Calculated properties

With GGA-PBEsol, we obtain for the (1 1 0) face of PtPdZn2 intermetallic (No. 63) (10.4 Å thick layer) an avg. NN distance rNN of 2.565 angstrom, a film thickness t from the outermost nuclear positions of 8.995 angstrom and a shortest interatomic contact of 2.501 angstrom.

Calculations on the (11-20) face of RhCo intermetallic (No. 187) (5.2 Å thick layer) with GGA-PBEsol yield an avg. NN distance rNN of 2.434 angstrom, a film thickness t from the outermost nuclear positions of 3.948 angstrom and a shortest interatomic contact of 2.385 angstrom.

With GGA-PBEsol, we obtain for the (11-20) surface of PtCuAl3 (P3m1) (4.2 Å film) an avg. NN distance rNN of 2.502 angstrom, a film thickness t from the outermost nuclear positions of 2.231 angstrom and a shortest interatomic contact of 2.487 angstrom.

Calculations on the (0 1 0) face of SnGeSb2Te5 (No. 8) (12.2 Å thick layer) with GGA-PBEsol yield an avg. NN distance rNN of 2.840 angstrom, a film thickness t from the outermost nuclear positions of 10.00 angstrom and a shortest interatomic contact of 2.726 angstrom.

Calculations on the (0 0 1) face of FeCo5 intermetallic (No. 10) (6.0 Å thick layer) with GGA-PBEsol yield an avg. NN distance rNN of 2.431 angstrom, a film thickness t from the outermost nuclear positions of 3.992 angstrom and a shortest interatomic contact of 2.423 angstrom.

With GGA-PBEsol, we obtain for the (11-20) face of sodium niobium oxide NaNbO3 (No. 161) (8.2 Å thick layer) an avg. NN distance rNN of 1.946 angstrom, a film thickness t from the outermost nuclear positions of 8.858 angstrom and a shortest interatomic contact of 1.736 angstrom.

With r²SCAN, we obtain for the (0 0 1) face of lanthanum lutetium oxide LaLuO3 (No. 11) (13.3 Å thick layer) an avg. NN distance rNN of 2.229 angstrom, a film thickness t from the outermost nuclear positions of 11.92 angstrom and a shortest interatomic contact of 2.115 angstrom.

Calculations on the (001) surface of Ti2NbCN2 (Immm) (18.3 Å film) with GGA-PBEsol yield an avg. NN distance rNN of 2.104 angstrom, a film thickness t from the outermost nuclear positions of 16.70 angstrom and a shortest interatomic contact of 2.017 angstrom.

With LDA, we obtain for the (010) surface of TaMo4 (Fmmm) (8.9 Å film) an avg. NN distance rNN of 2.664 angstrom, a film thickness t from the outermost nuclear positions of 6.848 angstrom and a shortest interatomic contact of 2.643 angstrom.

With GGA-PBE, we obtain for the (0001) face of hexagonal Li3Sb (No. 194) (8.3 Å thick layer) an avg. NN distance rNN of 2.660 angstrom, a film thickness t from the outermost nuclear positions of 6.533 angstrom and a shortest interatomic contact of 2.611 angstrom.

Calculations on the (1 0 0) face of ordered AlP0.2As0.8 (No. 44) (4.0 Å thick layer) with GGA-PBE yield an avg. NN distance rNN of 2.377 angstrom, a film thickness t from the outermost nuclear positions of 2.623 angstrom and a shortest interatomic contact of 2.302 angstrom.

With GGA-PBEsol, we obtain for the (11-20) face of NiAl2 intermetallic (No. 164) (7.0 Å thick layer) an avg. NN distance rNN of 2.389 angstrom, a film thickness t from the outermost nuclear positions of 5.638 angstrom and a shortest interatomic contact of 2.331 angstrom.

With GGA-PBE, we obtain for the (0 1 0) face of W3Ge2Si4 (No. 42) (13.9 Å thick layer) an avg. NN distance rNN of 2.570 angstrom, a film thickness t from the outermost nuclear positions of 12.05 angstrom and a shortest interatomic contact of 2.488 angstrom.

Calculations on the (11-20) face of LiNbO3-type MgSiO3 (4.8 Å thick layer) with r²SCAN yield an avg. NN distance rNN of 1.770 angstrom, a film thickness t from the outermost nuclear positions of 4.102 angstrom and a shortest interatomic contact of 1.645 angstrom.

With GGA-PBEsol, we obtain for the (1 0 1) face of barium scandium oxide Ba3Sc2O6 (No. 139) (8.1 Å thick layer) an avg. NN distance rNN of 2.174 angstrom, a film thickness t from the outermost nuclear positions of 7.556 angstrom and a shortest interatomic contact of 1.931 angstrom.

Calculations on the (11-20) surface of wurtzite InSb (P63mc) (9.4 Å film) with GGA-PBE yield an avg. NN distance rNN of 2.838 angstrom, a film thickness t from the outermost nuclear positions of 7.548 angstrom and a shortest interatomic contact of 2.822 angstrom.

Calculations on the (0 1 0) face of TiMoAl6 intermetallic (No. 12) (5.7 Å thick layer) with GGA-PBE yield an avg. NN distance rNN of 2.666 angstrom, a film thickness t from the outermost nuclear positions of 3.931 angstrom and a shortest interatomic contact of 2.586 angstrom.

With GGA-PBEsol, we obtain for the (0 0 1) face of barium silicide BaSi (No. 63) (22.5 Å thick layer) an avg. NN distance rNN of 2.886 angstrom, a film thickness t from the outermost nuclear positions of 21.09 angstrom and a shortest interatomic contact of 2.376 angstrom.

Calculations on the (111) surface of W (Im-3m) (4.6 Å film) with GGA-PBE yield an avg. NN distance rNN of 2.502 angstrom, a film thickness t from the outermost nuclear positions of 3.163 angstrom and a shortest interatomic contact of 2.443 angstrom.

With GGA-PBE, we obtain for the (11-20) face of RbAsF6 (No. 148) (7.8 Å thick layer) an avg. NN distance rNN of 1.928 angstrom, a film thickness t from the outermost nuclear positions of 6.620 angstrom and a shortest interatomic contact of 1.760 angstrom.

With GGA-PBEsol, we obtain for the (11-20) surface of CuGaSTe (R3m) (6.0 Å film) an avg. NN distance rNN of 2.319 angstrom, a film thickness t from the outermost nuclear positions of 4.487 angstrom and a shortest interatomic contact of 2.207 angstrom.

With GGA-PBEsol, we obtain for the (1 1 0) face of zirconium silicide ZrSi2 (No. 63) (10.7 Å thick layer) an avg. NN distance rNN of 2.521 angstrom, a film thickness t from the outermost nuclear positions of 9.563 angstrom and a shortest interatomic contact of 2.384 angstrom.

Calculations on the (001) surface of CuP2 (P21/c) (7.0 Å film) with GGA-PBE yield an avg. NN distance rNN of 2.217 angstrom, a film thickness t from the outermost nuclear positions of 5.949 angstrom and a shortest interatomic contact of 2.157 angstrom.

With GGA-PBEsol, we obtain for the (11-20) face of TiAl intermetallic (No. 187) (5.7 Å thick layer) an avg. NN distance rNN of 2.687 angstrom, a film thickness t from the outermost nuclear positions of 4.148 angstrom and a shortest interatomic contact of 2.651 angstrom.